Q: What does r2SCAN ΔSCF give for the Si_Ge–N_Ge center in diamond-cubic Ge [Fd-3m] (at the measured lattice, charge +1, atom: Si with 1 N at 1.91 Å and 3 Ge at 2.47 Å, part of the defect) (remark: such values missed their lab check; one k-point can split like atoms by about 0.3 eV; the frozen core may make Si's shifts 10 to 20% too large)?
A: The Si 2p BE shift due to initial-state effects, relative to the Si-on-Ge defect at q = 0 is 1.01 eV.

Task: estimate the PBEsol ΔSCF on HSE06 geometries result for a Si atom (bonded to 1 H at 1.47 Å, 2 O at 1.61 to 1.62 Å and 1 N at 1.72 Å; 1.9 Å from the defect's centre; 4.6 Å into the amorphous Si4O5N2 from the other interface) at an O vacancy (charge +1; spin moment 1 μB; 4.7 Å into the amorphous Si4O5N2 from the interface) in a stack of Si(001) with an overlayer of Si4O5N2 (remark: atoms' shifts narrowly missed their lab check; one small model of the interface; atoms move off their sites; a bond of the stack has broken; the frozen core made Si's shifts 12% too large in test molecules).
Answer: initial-state term of ΔEB(Si 2p) relative to the same atom in the defect-free model -0.68 eV and core-hole screening contribution to the Si 2p shift with respect to the same atom in the absence of the defect 0.00 eV

Task: estimate the PBEsol ΔSCF on HSE06 geometries result for a Si atom (bonded to 1 H at 1.48 Å, 2 O at 1.62 to 1.63 Å and 1 Si at 2.38 Å; bonded to the added H; 0.2 Å into the amorphous SiO2 from the Si/SiO2 interface at the channel's upper face) at interstitial H (charge 0; spin moment 1 μB; 1.3 Å into the amorphous SiO2 from the Si/SiO2 interface at the channel's upper face) in a stack of ZrO2/SiO2 on Si(001) (remark: atoms' shifts narrowly missed their lab check; one small model of the interface; the frozen core made Si's shifts 12% too large in test molecules).
Answer: initial-state term of ΔEB(Si 2p) relative to the same atom in the defect-free model -0.04 eV and core-hole screening contribution to the Si 2p shift with respect to the same atom in the absence of the defect 0.26 eV